First-principles data

Formula	Space group	Functional	Result
C8H6CdClN3O3S	P21, #4	r²SCAN+rVV10	effective mass of electrons 18.00 m0
Ti5C4O	C2/m, #12	r2SCAN	absorptive part of the interband relative permittivity at 3 eV 15; absorptive part of the interband relative permittivity at 5 eV 10